As measured, TiO2 (rutile, P42/mnm) has a mean surface energy of 2.2 J/m² (calorimetry). DFT (PBE) predicts that a (110)-oriented rutile titanium dioxide surface (9.9 Å thick film) has a surface energy of 0.68 J/m².
MACE-MPA-0 (machine-learned potential) predicts that Ba2Sc4HfZrO12 [Pm] has a bulk modulus of 148 GPa.